| Formula | Case | Theory | Remark | log10 of the relative uptake rate on Mo(110) versus Si3N4 at 250 °C | log10 of the relative uptake rate on Mo(110) versus Si3N4 at 400 °C |
|---|---|---|---|---|---|
| bare Mo(110) versus amorphous Si3N4 with 4.3 NH2 and 4.3 NH per nm² | initial uptake of MoCl5 after the inhibitor p-toluidine (100 Pa; a layer with a one-molecule gap in each cell wherever it stays), at 10 Pa precursor | transition-state theory on rev-vdW-DF2//r2SCAN+rVV10 (no better than guessing on published processes) | this method missed its lab check on sticking probabilities; first steps on ideal surfaces, not a film's selectivity; one patch of a glass that a learned potential made; the slab has a lower form; this approach missed its lab check on selectivity; uptake on Mo(110) may be too high; uptake on Si3N4 may be too high | 0.0 | 0.5 |